Computed values

A v_As (q = 0) center in ordered In0.75Al0.25P0.5As0.5 (C2, no. 5) (32-atom supercell) was studied in r2SCAN+D4, where its computed largest energy gap near the Fermi level equals 0.538 eV and its computed energy separation between the highest filled and lowest empty states equals 0.000 eV.

The (110) face of CaY8 (I4/mmm, no. 139) (film 22.6 angstroms in thickness) was studied in r2SCAN+SOC, where its electronic density of states near the Fermi level (within about 0.2 eV) equals 1.963 states/eV per atom.

Within r2SCAN+D3(BJ)-ATM, the (11-20) face of AsSSc2 (R-3m, no. 166) (film 3.7 angstroms in thickness) is found to have a surface energy γ of 1.31 J/m^2.

A Ge_Si center in SbSi2Te3Y6 (P-1, no. 2) (1 of 6 replaced) was studied in r2SCAN meta-GGA, where its electronic density of states near the Fermi level (within about 0.4 eV) equals 0.230 states/eV per atom.

Lu2Ni2Sn (P4/mbm) was studied in PET-OMat-S (machine-learned potential), where its arithmetic mean of the Voigt and Reuss shear moduli equals 45.81 GPa, its Young's modulus E in the Hill approximation equals 118.2 GPa, its C11 equals 144.7 GPa, its C12 equals 66.28 GPa, its C13 equals 70.77 GPa and its C33 equals 138.2 GPa.

The (010) face of Ga2SSeTe (Cm, no. 8) (film 5.8 angstroms in thickness) was studied in HISS, where its valence band maximum below the vacuum level equals 6.72 eV.

Within optPBE-vdW, Ba3Si4Zn4 (Immm, no. 71) is found to have an electronic density of states near the Fermi level (within about 0.4 eV) of 0.338 states/eV per atom.

The (010) face of HfSiTi (Pnma, no. 62) (film 9.1 angstroms in thickness) was studied in HSE06 hybrid DFT (remark: doubtful: it includes the strain energy of another functional's geometry), where its surface energy γ equals 2.35 J/m^2.

Within SevenNet-0 (machine-learned potential), Co2InTi2 (P4/mbm, no. 127) (remark: without LO-TO splitting) is found to have a highest-frequency Γ mode without LO–TO splitting of 221 cm⁻¹.

Within N12, the (10-10) face of PdSn (P63/mmc, no. 194) (film 14.1 angstroms in thickness) is found to have a workfunction of 3.85 eV.

Within rev-vdW-DF2, a Re_Cu center in copper metasilicate (CuSiO3) (P21/m, no. 11) (1 of 6 replaced) (remark: not the ground state) is found to have a total spin moment ms of the cell of 7.999 μ_B and a highest spin magnetic moment among all atomic sites of 3.161 μ_B.

Within PET-OMat-S (machine-learned potential), Al5MgSc4 (P4/mmm, no. 123) is found to have a bulk modulus K of 69 GPa.